Calculations on N_Si–Va_Si in diamond cubic Si (charge 0, spin 1/2, about Cs symmetry, nucleus: Si with 4 Si at 2.34 to 2.38 Å, 5.9 Å from the atom with the most spin, mean of 2 alike) with HSE06 (remark: the isotropic part lacks core polarization) yield a ²⁹Si HFC A_xx (principal value of smallest magnitude) of -16.0 MHz, a median-magnitude eigenvalue of A(²⁹Si) of -16.2 MHz and a ²⁹Si A-tensor eigenvalue of greatest magnitude of -26.7 MHz.